DFT results

compound; space group; theory; mean Bader basin volume (Mn) [Å³]; mean Bader basin volume (Ge) [Å³]; mean Bader basin volume (Br) [Å³]
Mn5Ge3Br16; Cm; r2SCAN+U+rVV10; 12.4; 17.2; 34.5